Simulation summary

Q: What does r²SCAN with a full core hole give for an O atom (neighbours Ga at 1.92 Å (which has 6 O), In at 2.10 Å (6 O), In at 2.12 Å (6 O)) in InGaZnO₄ (amorphous) (quenched, defect-free, sample ID 6, 1 eV broadening applied, energy calibrant: measured ZnO peak) (remark: not checked against measurements; a learned potential made the glass)?
A: The O K-edge absorption cross section at the 1st of 3 peaks is 0.90 Mb, the absolute height of the 2nd of 3 peaks in the oxygen K-edge absorption spectrum is 0.66 Mb and the σ_abs at the 3rd of 3 O K-edge peaks is 0.89 Mb.